Calculated properties

Formula & Case & Functional & Remark & Result \\
\hline
Ca/Ta co-substituted wurtzite AlN with cation-site fractions of 33.3% Ca and 16.7% Ta & stress-free, one quasi-random Al24Ca16Ta8N48 cell, single domain & DFT (r2SCAN) & the same calculation in r2SCAN+rVV10 missed its lab check; uncertain, as one strain is very soft & piezoelectric charge coefficient (d31) -9.9 pm/V; piezoelectric charge coefficient (d15) -3.8 pm/V \\
Y-doped wurtzite ZnO with Y on 8.33% of cation sites and charge-compensating vacancies on 4.17% of cation sites & stress-free, one quasi-random Zn42Y4O48 cell, single domain & hybrid DFT (HSE06) & the same calculation in r2SCAN+rVV10 missed its lab check; uncertain, as one strain is very soft & piezoelectric charge coefficient (d31) -5.4 pm/V; piezoelectric charge coefficient (d15) -15.5 pm/V \\
polar orthorhombic (Pca21) ZrO₂ with Ti on 18.8% of the cation sites & stress-free, one quasi-random Zr26Ti6O64 cell, single domain, axis 1 the long one and 3 along the polarization as counted from fluorite & r2SCAN+rVV10 & not checked against measurements; uncertain, as one strain is very soft & piezoelectric charge coefficient (d31) -37.9 pm/V; piezoelectric charge coefficient (d32) -6.5 pm/V; piezoelectric charge coefficient (d15) -22.9 pm/V; piezoelectric charge coefficient (d24) 7.2 pm/V \\
polar orthorhombic (Pca21) ZrO2 with Gd on 12.5% of the cation sites, Si on 6.25% of the cation sites and compensating vacancies on 3.12% of the O sites & stress-free, one quasi-random Zr26Gd4Si2O62 cell, single domain, axis 1 the long one and 3 along the polarization as counted from fluorite & hybrid DFT (HSE06) & not checked against measurements; the polar phase is strongly distorted & piezoelectric charge coefficient (d31) -2.4 pm/V; piezoelectric charge coefficient (d32) -1.6 pm/V; piezoelectric charge coefficient (d15) 0.2 pm/V; piezoelectric charge coefficient (d24) 11.4 pm/V \\
La- and Ta-codoped o-ZrO₂ (Pca2₁), La at 12.5% and Ta at 12.5% of the cation sublattice & stress-free, one quasi-random Zr24La4Ta4O64 cell, single domain, axis 1 the long one and 3 along the polarization as counted from fluorite & DFT-PBEsol & not checked against measurements; the polar phase is strongly distorted; uncertain, as one strain is very soft & piezoelectric charge coefficient (d31) -12.2 pm/V; piezoelectric charge coefficient (d32) -0.7 pm/V; piezoelectric charge coefficient (d15) -41.3 pm/V; piezoelectric charge coefficient (d24) 7.8 pm/V \\
Sb-doped wurtzite GaN with Sb on 4.17% of cation sites & stress-free, one quasi-random Ga46Sb2N48 cell, single domain & hybrid DFT (HSE06) & the same calculation in r2SCAN+rVV10 missed its lab check & piezoelectric charge coefficient (d31) -1.1 pm/V; piezoelectric charge coefficient (d15) -2.8 pm/V \\
polar orthorhombic (Pca21) Hf₀.₂₅Zr₀.₇₅O₂ with Gd on 12.5% of the cation sites and compensating vacancies on 3.12% of the O sites & stress-free, one quasi-random Zr21Hf7Gd4O62 cell, single domain, axis 1 the long one and 3 along the polarization as counted from fluorite & hybrid DFT (HSE06) & not checked against measurements; the polar phase is strongly distorted; a more distorted form of the stress-free polar phase is lower; uncertain, as one strain is very soft; linear only in small strains & piezoelectric charge coefficient (d31) -4.6 pm/V; piezoelectric charge coefficient (d32) -2.7 pm/V; piezoelectric charge coefficient (d15) -0.8 pm/V; piezoelectric charge coefficient (d24) 16.9 pm/V \\
ZrO₂ in the polar orthorhombic Pca2_1 structure with Gd replacing 6.25% and Si replacing 3.12% of the cations, charge-balanced by vacancies on 1.56% of the O sites & stress-free, one quasi-random Zr29Gd2SiO63 cell, single domain, axis 1 the long one and 3 along the polarization as counted from fluorite & r2SCAN+rVV10 & not checked against measurements & piezoelectric charge coefficient (d31) 0.9 pm/V; piezoelectric charge coefficient (d32) -3.3 pm/V; piezoelectric charge coefficient (d15) 3.7 pm/V; piezoelectric charge coefficient (d24) 14.7 pm/V \\
Y- and V-codoped o-ZrO₂ (Pca2₁), Y at 9.38% and V at 9.38% of the cation sublattice & stress-free, one quasi-random Zr26Y3V3O64 cell, single domain, axis 1 the long one and 3 along the polarization as counted from fluorite & hybrid DFT (HSE06) & not checked against measurements; the polar phase is strongly distorted; uncertain, as one strain is very soft & piezoelectric charge coefficient (d31) -13.9 pm/V; piezoelectric charge coefficient (d32) -4.9 pm/V; piezoelectric charge coefficient (d15) -75.1 pm/V; piezoelectric charge coefficient (d24) 15.4 pm/V \\
B-doped wurtzite GaN with B on 16.7% of cation sites & stress-free, one quasi-random Ga40B8N48 cell, single domain & DFT (r2SCAN) & the same calculation in r2SCAN+rVV10 missed its lab check & piezoelectric charge coefficient (d31) -0.8 pm/V; piezoelectric charge coefficient (d15) -1.6 pm/V \\
Li/Ta co-substituted wurtzite AlN with cation-site fractions of 16.7% Li and 16.7% Ta & stress-free, one quasi-random Al32Li8Ta8N48 cell, single domain & hybrid DFT (HSE06) & the same calculation in r2SCAN+rVV10 missed its lab check; uncertain, as one strain is very soft & piezoelectric charge coefficient (d31) -10.9 pm/V; piezoelectric charge coefficient (d15) -0.9 pm/V \\
polar Pca2₁ phase of ZrO₂ with 12.5 cat.% Ga and F on 6.25% of anion sites & stress-free, one quasi-random Zr28Ga4O60F4 cell, single domain, axis 1 the long one and 3 along the polarization as counted from fluorite & DFT (r2SCAN) & not checked against measurements; uncertain, as one strain is very soft & piezoelectric charge coefficient (d31) -6.2 pm/V; piezoelectric charge coefficient (d32) -3.5 pm/V; piezoelectric charge coefficient (d15) -4.8 pm/V; piezoelectric charge coefficient (d24) 11.3 pm/V \\
wurtzite Al₀.₆₇Sc₀.₃₃N with Be on 8.33% of the cation sites and O on 8.33% of the anion sites & stress-free, one quasi-random Al28Sc16Be4N44O4 cell, single domain & r2SCAN+rVV10 & this method missed its lab check; uncertain, as one strain is very soft & piezoelectric charge coefficient (d31) -7.5 pm/V; piezoelectric charge coefficient (d15) -2.0 pm/V \\
wurtzite AlN with Mg on 33.3% of the cation sites and V on 16.7% of the cation sites & stress-free, one quasi-random Al24Mg16V8N48 cell, single domain & r2SCAN+rVV10 & this method missed its lab check & piezoelectric charge coefficient (d31) -5.8 pm/V; piezoelectric charge coefficient (d15) -1.8 pm/V \\
Hf-doped wurtzite Al₀.₆₇Sc₀.₃₃N with Hf on 12.5% of cation sites and charge-compensating vacancies on 4.17% of cation sites & stress-free, one quasi-random Al24Sc16Hf6N48 cell, single domain & DFT-PBEsol & the same calculation in r2SCAN+rVV10 missed its lab check & piezoelectric charge coefficient (d31) -28.1 pm/V; piezoelectric charge coefficient (d15) -0.9 pm/V \\
ZrO₂ in the polar orthorhombic Pca2_1 structure with Al replacing 3.12% and Ga replacing 3.12% of the cations, charge-balanced by vacancies on 1.56% of the O sites & stress-free, one quasi-random Zr30AlGaO63 cell, single domain, axis 1 the long one and 3 along the polarization as counted from fluorite & DFT (LDA) & not checked against measurements & piezoelectric charge coefficient (d31) -1.9 pm/V; piezoelectric charge coefficient (d32) -3.3 pm/V; piezoelectric charge coefficient (d15) -5.9 pm/V; piezoelectric charge coefficient (d24) 18.2 pm/V \\